Computed values

The (01-2) surface of Na3TaBr2F6 (P-1) was studied in r2SCAN+rVV10 (remark: perhaps lowered by a distortion), where its specific surface energy equals 0.24 J/m^2.

Within r2SCAN+rVV10, CsSiHSe (P21/m) is found to have a magnetic moment of 0.00 μB/atom.

Within Tsu-Esaki tunnelling with the PBEsol/HSE06 barrier and PBEsol band mass, the TiC/HfO2 (1.9 nm)/SiO2 (0.7 nm) stack with 1 Ti in the cap plane, 3 N in the O plane and 4 Al in the contact plane is found to have a log10 of the gate leakage current density of -5.26 A/cm².

Cu3Te2 (P4/nmm) was studied in r2SCAN, where its mass density equals 7.37 g/cc, its energy above the convex hull of competing phases equals 45 meV atom⁻¹, its cohesive energy (E_coh) equals 3.28 eV/atom and its electronic density of states at the Fermi level N(EF) equals 0.39 per eV per atom.